r2SCAN gives tetragonal Cu₂NiSn (No. 123) a states at the Fermi level of 0.40 per eV per atom. r2SCAN gives tetragonal Sr₂CaAg₂ (No. 127) a states at the Fermi level of 0.74 per eV per atom. r2SCAN predicts that orthorhombic CeNi₄Si (No. 65) has a states at the Fermi level of 0.79 per eV per atom. r2SCAN gives tetragonal Y₃Rh₄In (No. 123) a states at the Fermi level of 0.41 per eV per atom. r2SCAN gives orthorhombic YZrCu (No. 63) a states at the Fermi level of 1.12 per eV per atom. r2SCAN predicts that tetragonal Mn₃NiPt₁₂ (No. 123) has a states at the Fermi level of 0.85 per eV per atom. r2SCAN gives tetragonal K₂Mg₅Pb₃ (No. 139) a states at the Fermi level of 0.34 per eV per atom. r2SCAN gives orthorhombic NbV₂Rh (No. 40) a states at the Fermi level of 0.57 per eV per atom.